O vacancy with 2 added H near the a-SiO2/a-InGaZnO4 interface (model 2), a-InGaZnO4 side of interface 1, d = 6.6 Å; DFT (r2SCAN) (remark: one site in one model; a nearby site is lower; a lower state of another sort isn't counted; a lower structure may be missing; the passivant doesn't stay bonded at the defect; binding against interstitial H probably comes from the glass's unlike sites, not an attraction; includes a wider rearrangement of the stack; an unsure charge correction; not checked against measurements); binding energy of 2 H atoms relative to separate interstitials 5.0 Å into amorphous InGaZnO4 (positive if bound), Fermi level in the middle of the amorphous InGaZnO4 band gap 3.15 eV